Calculated properties

At the HSE06 ΔSCF on r2SCAN geometries level, a Zn atom (neighbours O at 2.01, 2.02, 2.36 and 2.50 Å; H at 1.53 Å; nearest metal Ga at 2.80 Å; 1.53 Å from the defect) at an O vacancy holding two H (charge 0; as two H on metals; the missing O was bonded to 2 In and 1 Ga; nearest metals Ga at 1.9 Å, In at 2.0 Å, In at 2.5 Å, Zn at 3.1 Å and Ga at 3.4 Å) in amorphous InGaZnO4 generated with a cooling rate of 3 K/ps (remark: not checked against measurements; a learned potential made the glass) shows a Zn 2p core-level binding energy shift relative to the Zn average in the defect-free film of -0.15 eV.
At the LAK ΔSCF on r2SCAN geometries level, a Zn atom (neighbours O at 1.91, 1.96, 1.99 and 2.02 Å; nearest metal Zn at 3.07 Å; 2.67 Å from the defect) at interstitial H (charge +1; as a hydroxyl; nearest metals Zn at 2.5 Å, Zn at 2.7 Å, Zn at 2.8 Å, In at 2.9 Å and Ga at 3.6 Å) in non-crystalline In–Ga–Zn oxide with [In]:[Ga]:[Zn] = 4:2:3 (remark: not checked against measurements; a learned potential made the glass; without the cell's charged background, about 0.2 eV higher per unit of positive charge) shows a Zn 2p core-level binding energy shift relative to the Zn average in the defect-free film of 0.41 eV.
According to LAK ΔSCF on r2SCAN geometries, a Zn atom (neighbours O at 1.94, 2.00 and 2.03 Å; H at 1.67 Å; nearest metal Zn at 2.75 Å; 1.67 Å from the defect) at an O vacancy holding one H (charge +1; as H on metal; the missing O was bonded to 1 Ga and 3 Zn; nearest metals Zn at 1.8 Å, Zn at 1.9 Å, Zn at 2.3 Å, Ga at 2.8 Å and Zn at 3.3 Å) in non-crystalline In–Ga–Zn oxide with [In]:[Ga]:[Zn] = 1:3:6 (remark: not checked against measurements; a learned potential made the glass; without the cell's charged background, about 0.2 eV higher per unit of positive charge) has a Zn 2p core-level binding energy shift relative to the Zn average in the defect-free film of 0.44 eV.
At the r2SCAN ΔSCF level, the metal atom (of those within 4 Å) whose 1s level changes most at an O vacancy (charge +2) in amorphous GaZnO_x (Ga/Zn = 2/1) (remark: not checked against measurements; a learned potential made the glass; without the cell's charged background, about 0.2 eV higher per unit of positive charge; some sites include a lasting rearrangement of the glass) shows a ΔEB(Zn 2p) relative to the Zn average in the defect-free film (mean of 4 sites where the atom is Zn) of 0.22 eV, a minimum Zn 2p core-level shift (CLS) across 4 Zn sites, referenced to the mean Zn binding energy in the defect-free film of -0.42 eV and a Zn 2p chemical shift with respect to the average Zn 2p binding energy in the defect-free film, highest of 4 sites where that atom is zinc of 0.59 eV.
According to HSE06 ΔSCF on r2SCAN geometries, a Zn atom (neighbours O at 1.96, 1.98, 2.02 and 2.03 Å; nearest metal Zn at 2.67 Å; 3.21 Å from the defect) at interstitial H (charge +1; as a hydroxyl; nearest metals Zn at 2.5 Å, Zn at 2.5 Å, Zn at 2.6 Å, Zn at 2.6 Å and Zn at 2.6 Å) in amorphous InZnO_x (In/Zn = 1/3) (remark: not checked against measurements; a learned potential made the glass; includes a lasting rearrangement of the glass; without the cell's charged background, about 0.2 eV higher per unit of positive charge) has a Zn 2p core-level binding energy shift relative to the Zn average in the defect-free film of -0.15 eV.
At the r2SCAN ΔSCF level, a Zn atom (neighbours O at 1.91, 1.94 and 1.97 Å; H at 1.67 Å; nearest metal Zn at 2.82 Å; 1.67 Å from the defect) at an O vacancy holding two H (charge +2; as one H on metal and a hydroxyl; the missing O was bonded to 1 In and 3 Zn; nearest metals Zn at 1.9 Å, Zn at 2.0 Å, Zn at 2.4 Å, In at 2.6 Å and Ga at 3.1 Å) in non-crystalline In–Ga–Zn oxide with [In]:[Ga]:[Zn] = 1:1:4 (remark: not checked against measurements; a learned potential made the glass; without the cell's charged background, about 0.2 eV higher per unit of positive charge) shows a Zn 2p core-level binding energy shift relative to the Zn average in the defect-free film of 0.20 eV.
According to LAK ΔSCF on r2SCAN geometries, a Zn atom (with a share of the trapped electrons; neighbours O at 1.89, 2.00 and 2.20 Å; nearest metal Ga at 2.35 Å; 4.73 Å from the defect) at interstitial H (charge -1; as a hydroxyl; nearest metals Zn at 2.4 Å, Zn at 2.4 Å, Zn at 2.4 Å, Ga at 2.9 Å and Zn at 2.9 Å) in amorphous GaZnO_x (Ga/Zn = 1/5) (remark: not checked against measurements; a learned potential made the glass; metals trap two of the electrons, and in HSE06 such forms are almost never as stable as charge +1; without the cell's charged background, about 0.2 eV higher per unit of positive charge) has a Zn 2p core-level binding energy shift relative to the Zn average in the defect-free film of -0.51 eV.
According to LAK ΔSCF on r2SCAN geometries, a Zn atom (neighbours O at 1.93, 2.00 and 2.03 Å; H at 1.66 Å; nearest metal Zn at 2.57 Å; 1.66 Å from the defect) at interstitial H (charge -1; as H on metal; nearest metals Zn at 1.7 Å, Zn at 1.8 Å, Ga at 2.2 Å, Zn at 2.9 Å and Zn at 3.1 Å) in non-crystalline In–Ga–Zn oxide with [In]:[Ga]:[Zn] = 1:1:2 (remark: not checked against measurements; a learned potential made the glass; usually not the lowest form at this charge; includes a lasting rearrangement of the glass; without the cell's charged background, about 0.2 eV higher per unit of positive charge) has a Zn 2p core-level binding energy shift relative to the Zn average in the defect-free film of 0.23 eV.
According to r2SCAN ΔSCF on HSE06 geometries, a Zn atom (bonded to 4 O at 1.96 to 2.09 Å; 6.6 Å into the amorphous InGaZn4O7 from the interface) in a stack of amorphous Al2O3 film on amorphous InGaZn4O7 (remark: atoms' shifts narrowly missed their lab check; one small model of the interface) has a Zn 2p core-level shift with respect to the mean binding energy in the a-InGaZn4O7 interior of -0.03 eV.